Calculations on an uncharged OV defect in a (+1.8, +1.8, 0)%-strained 3C-SiC crystal with r2SCAN with broken-symmetry determinants yield an E_S − E_T of 0.17 eV.
Calculations on NV⁻ in diamond with cap Si+Si+Si at (+1.2, +1.2, 0)% strain with r2SCAN energies of spin-polarised determinants yield an E_S − E_T of 0.23 eV.
With r2SCAN with broken-symmetry determinants, we obtain for an uncharged OV defect in a (+0.5, +0.5, −2)%-strained 3C-SiC crystal an E_S − E_T of 0.18 eV.